Computed values

Cu7Zn4Si in P-1, interstitial H / r²SCAN / E_bind (single H interstitial): -0.80 eV / relaxation volume Ω_rel of an interstitial hydrogen atom: 3.4 Å^3 / net cell magnetic moment change ΔM for one added H atom: 0.00 μ_B
linnaeite (Co3S4), interstitial hydrogen atom / r²SCAN / E_bind (single H interstitial): -0.56 eV / relaxation volume Ω_rel of an interstitial hydrogen atom: -1.1 Å^3 / net cell magnetic moment change ΔM for one added H atom: 1 μ_B
Ta3AlC in Cmcm, interstitial H / GGA-PBEsol / E_bind (single H interstitial): 0.30 eV / relaxation volume Ω_rel of an interstitial hydrogen atom: 1.4 Å^3 / net cell magnetic moment change ΔM for one added H atom: 0.00 μ_B
LaMg11Hg in C2/m, no. 12, interstitial hydrogen atom / BEEF-vdW / E_bind (single H interstitial): 0.04 eV / relaxation volume Ω_rel of an interstitial hydrogen atom: 1.9 Å^3 / net cell magnetic moment change ΔM for one added H atom: 0.00 μ_B
Ta3Ge in I-4, no. 82, interstitial hydrogen atom / r²SCAN / E_bind (single H interstitial): 0.52 eV / relaxation volume Ω_rel of an interstitial hydrogen atom: 1.4 Å^3 / net cell magnetic moment change ΔM for one added H atom: 0.00 μ_B
Hf7SiO16 in P1, no. 1, interstitial hydrogen atom / r²SCAN / E_bind (single H interstitial): -2.13 eV / relaxation volume Ω_rel of an interstitial hydrogen atom: 13.9 Å^3 / net cell magnetic moment change ΔM for one added H atom: 1 μ_B
ZnZr6N4 in Cmcm, no. 63, interstitial hydrogen atom / r²SCAN / E_bind (single H interstitial): 0.65 eV / relaxation volume Ω_rel of an interstitial hydrogen atom: 1.1 Å^3 / net cell magnetic moment change ΔM for one added H atom: 0.00 μ_B
Fe3AlSi2 in P4/mmm, no. 123, interstitial hydrogen atom / r²SCAN / E_bind (single H interstitial): -0.44 eV / relaxation volume Ω_rel of an interstitial hydrogen atom: 2.4 Å^3 / net cell magnetic moment change ΔM for one added H atom: 0.00 μ_B
BaAgIn4 in Cmcm, interstitial H / r²SCAN / E_bind (single H interstitial): -0.26 eV / relaxation volume Ω_rel of an interstitial hydrogen atom: 9.5 Å^3 / net cell magnetic moment change ΔM for one added H atom: 0.00 μ_B
BaZn11 in I41/amd, no. 141, interstitial hydrogen atom / r²SCAN / E_bind (single H interstitial): -0.53 eV / relaxation volume Ω_rel of an interstitial hydrogen atom: 2.2 Å^3 / net cell magnetic moment change ΔM for one added H atom: 0.00 μ_B
Mg3ZrCu8 in P3m1, no. 156, interstitial hydrogen atom / r²SCAN / E_bind (single H interstitial): -0.09 eV / relaxation volume Ω_rel of an interstitial hydrogen atom: 3.7 Å^3 / net cell magnetic moment change ΔM for one added H atom: 0.00 μ_B
Ba2Pd9Sb3 in C2/c, interstitial H / r²SCAN / E_bind (single H interstitial): 0.05 eV / relaxation volume Ω_rel of an interstitial hydrogen atom: 0.3 Å^3 / net cell magnetic moment change ΔM for one added H atom: 0.00 μ_B